Calculated properties

We ran PBE on H in Rh with 2000 ppm Ir at 150 °C and −1.5 GPa (remark: positive pressure is hydrostatic tension) and found that its migration energy is 0.493 eV and its binding energy E_b of the trap site is -0.0128 eV.